A missing O atom in hafnon (hafnium(IV) silicate) (charge -3, spin 1/2, about Cs symmetry, nucleus: O with 1 Si at 1.77 Å and 2 Hf at 2.09 to 2.20 Å, 3.76 Å from the atom with the most spin) was studied in PBEsol on HSE06 geometries (remark: the state is in doubt), where its ¹⁷O A_iso equals 3.01 MHz, its uniaxial hyperfine constant b of the oxygen-17 nucleus (A∥ = a + 2b) equals -1.27 MHz, its ¹⁷O NQCC equals -2.62 MHz and its local spin population from Voronoi analysis equals 0.017 electrons.
Within ωB97M(2) with measured sublimation enthalpies, the reaction Mo(C6H6)2(g) + 3 NH3(g) → Mo(s) + 9/2 C2H4(g) + 3 HCN(g) (remark: the same calculation in ωB97M-V missed its lab check) is found to have a reaction enthalpy at 298 K of 5.13 eV.